Calculated properties

CaNiSb [I4₁md, #109] / DFT-r2SCAN / permittivity at 633 nm (ε1) -4.9 / permittivity at 633 nm (ε2) 8.6
Sr₂PdSi₂ [C2/m, #12] / DFT-r2SCAN / permittivity at 633 nm (ε1) 1.5 / permittivity at 633 nm (ε2) 11
Pd₂CuSb [Fm-3m, #225] / DFT-r2SCAN / permittivity at 633 nm (ε1) 0.48 / permittivity at 633 nm (ε2) 9.0
WCrB2 [Amm2] / DFT-r2SCAN / permittivity at 633 nm (ε1) 1.3 / permittivity at 633 nm (ε2) 23
BaRuZn₃ [Imma, #74] / DFT-r2SCAN / permittivity at 633 nm (ε1) -3.6 / permittivity at 633 nm (ε2) 12
Ba₂Au₂Ge [C2/m, #12] / DFT-r2SCAN / permittivity at 633 nm (ε1) -3.3 / permittivity at 633 nm (ε2) 13
SrRuGa3 [C2/m] / DFT-r2SCAN / permittivity at 633 nm (ε1) 13 / permittivity at 633 nm (ε2) 21
Mg2AgAu4Sn [R-3m] / DFT-r2SCAN / permittivity at 633 nm (ε1) -23 / permittivity at 633 nm (ε2) 25
W5Mo3 [P4/mmm] / DFT-r2SCAN / permittivity at 633 nm (ε1) 5.5 / permittivity at 633 nm (ε2) 28
MgPd2Sb [Fm-3m] / DFT-r2SCAN / permittivity at 633 nm (ε1) 7.6 / permittivity at 633 nm (ε2) 12
Ca₄RhZn₃ [Pmm2, #25] / DFT-r2SCAN / permittivity at 633 nm (ε1) -8.7 / permittivity at 633 nm (ε2) 11
Na₂YF₆ [P-62m, #189] / DFT-r2SCAN / permittivity at 633 nm (ε1) 0.97 / permittivity at 633 nm (ε2) 0.16
Ca2RhCuN [P4/mmm] / DFT-r2SCAN / permittivity at 633 nm (ε1) -3.6 / permittivity at 633 nm (ε2) 14
MgPd6As [P4/mmm] / DFT-r2SCAN / permittivity at 633 nm (ε1) -4.4 / permittivity at 633 nm (ε2) 32
Y₅HfIr₆ [Cmmm, #65] / DFT-r2SCAN / permittivity at 633 nm (ε1) -7.5 / permittivity at 633 nm (ε2) 11
Mg₂AgN [Cmcm, #63] / DFT-r2SCAN / permittivity at 633 nm (ε1) 1.5 / permittivity at 633 nm (ε2) 13
Y₂Cu₃Al [P6₃/mmc, #194] / DFT-r2SCAN / permittivity at 633 nm (ε1) -5.6 / permittivity at 633 nm (ε2) 20
NdRu4Sb12 [Im-3] / DFT-r2SCAN / permittivity at 633 nm (ε1) 17 / permittivity at 633 nm (ε2) 19
Sc₂SnP [Cmcm, #63] / DFT-r2SCAN / permittivity at 633 nm (ε1) 11 / permittivity at 633 nm (ε2) 15
YIr₃B [Pm-3m, #221] / DFT-r2SCAN / permittivity at 633 nm (ε1) 11 / permittivity at 633 nm (ε2) 14
Sr₂Pd₄Zn₃Al [P-4m2, #115] / DFT-r2SCAN / permittivity at 633 nm (ε1) -12 / permittivity at 633 nm (ε2) 13
Zr₂Co₂Ag [P4/mbm, #127] / DFT-r2SCAN / permittivity at 633 nm (ε1) 2.5 / permittivity at 633 nm (ε2) 25
BaMg₂Zn₆ [Immm, #71] / DFT-r2SCAN / permittivity at 633 nm (ε1) -10 / permittivity at 633 nm (ε2) 19
Ba₂AgGaN [P2₁/m, #11] / r²SCAN+rVV10 / permittivity at 633 nm (ε1) 2.5 / permittivity at 633 nm (ε2) 5.5